compound & space group & functional & longitudinal sound velocity [km/s] & transverse sound speed c$_T$ [km/s] & Debye temperature θ$_D$ [K] & experimental value \\
\hline
zinc-blende InAs & F$\bar{4}$3m & r²SCAN & 4.16 & 2.28 & 246 & longitudinal speed of sound 4.28 km/s, transverse speed of sound 2.35 km/s, Debye temperature 249 K (sphalerite) \\